First-principles data

Calculations on W3B2 (space group Cmmm) with PBEsol yield a density of 16.74 g/cc, a decomposition energy ΔEd (compound minus competing phases) of 24 meV/atom and an electronic density of states at the Fermi level N(EF) of 0.40 per eV per atom. With r²SCAN, we obtain for MoTaTiScC₄ (space group P6₃mc) a density of 7.95 g/cc, a decomposition energy ΔEd (compound minus competing phases) of 70 meV/atom, an energy of cohesion of 7.25 eV atom⁻¹ and an electronic density of states at the Fermi level N(EF) of 0.09 per eV per atom. Calculations on GeNb₉O₉Cl₂₀F (space group Cm) with r2SCAN+D4 yield a density of 3.49 g/cc and a decomposition energy ΔEd (compound minus competing phases) of 21 meV/atom. Calculations on MoNbTaSi₆ (space group P3₁12) with r²SCAN yield a density of 7.05 g/cc, a decomposition energy ΔEd (compound minus competing phases) of 31 meV/atom, an energy of cohesion of 5.78 eV atom⁻¹ and an electronic density of states at the Fermi level N(EF) of 0.32 per eV per atom. Calculations on sillimanite (Al₂SiO₅) (space group Pnma) with r²SCAN yield a density of 3.24 g/cc, a decomposition energy ΔEd (compound minus competing phases) of -1 meV/atom and an energy of cohesion of 6.46 eV atom⁻¹. When it is measured, the density is 3.25 g/cm³ (sillimanite, 293 K). With r²SCAN, we obtain for DyCo3B2 (space group P6/mmm) a density of 9.38 g/cc, a decomposition energy ΔEd (compound minus competing phases) of 20 meV/atom and an electronic density of states at the Fermi level N(EF) of 0.32 per eV per atom. With r²SCAN, we obtain for Mo₃WAgK₃O₁₂ (space group R-3m) a density of 6.16 g/cc, a decomposition energy ΔEd (compound minus competing phases) of 62 meV/atom, an energy of cohesion of 5.29 eV atom⁻¹ and an electronic density of states at the Fermi level N(EF) of 0.25 per eV per atom. With r2SCAN+rVV10, we obtain for LiMg3Pd3GeSb2 (space group Imm2) a density of 6.50 g/cc, a decomposition energy ΔEd (compound minus competing phases) of 25 meV/atom, an energy of cohesion of 3.62 eV atom⁻¹ and an electronic density of states at the Fermi level N(EF) of 0.36 per eV per atom. Calculations on BeTiSi (space group Pnma) with r²SCAN yield a density of 3.84 g/cc, a decomposition energy ΔEd (compound minus competing phases) of -37 meV/atom, an energy of cohesion of 4.97 eV atom⁻¹ and an electronic density of states at the Fermi level N(EF) of 0.28 per eV per atom. With r2SCAN+rVV10, we obtain for CoN (space group F-43m) a density of 6.36 g/cc, a decomposition energy ΔEd (compound minus competing phases) of 89 meV/atom, an energy of cohesion of 4.83 eV atom⁻¹ and an electronic density of states at the Fermi level N(EF) of 0.47 per eV per atom. Calculations on Na4SnP6O18 (space group P1) with r2SCAN+rVV10 yield a density of 3.05 g/cc and an energy of cohesion of 5.11 eV atom⁻¹. With r²SCAN, we obtain for BaPbHf₂B₄O₁₂ (space group R32) a density of 6.13 g/cc, a decomposition energy ΔEd (compound minus competing phases) of 3 meV/atom and an energy of cohesion of 6.79 eV atom⁻¹. Calculations on BaCoS₂O₈ (space group P4/ncc) with r2SCAN+U yield a density of 3.95 g/cc and a decomposition energy ΔEd (compound minus competing phases) of 42 meV/atom. Calculations on AlNb₂Ta (space group P4₂/mmc) with r²SCAN yield a density of 9.39 g/cc, a decomposition energy ΔEd (compound minus competing phases) of 57 meV/atom, an energy of cohesion of 6.31 eV atom⁻¹ and an electronic density of states at the Fermi level N(EF) of 1.33 per eV per atom. With r²SCAN, we obtain for TcNb₃Si₈ (space group C222) a density of 5.86 g/cc, a decomposition energy ΔEd (compound minus competing phases) of 74 meV/atom, an energy of cohesion of 5.69 eV atom⁻¹ and an electronic density of states at the Fermi level N(EF) of 0.26 per eV per atom. With r²SCAN, we obtain for OsMnV₂ (space group Fm-3m) a density of 10.66 g/cc, a decomposition energy ΔEd (compound minus competing phases) of 18 meV/atom, an energy of cohesion of 5.48 eV atom⁻¹ and an electronic density of states at the Fermi level N(EF) of 0.66 per eV per atom.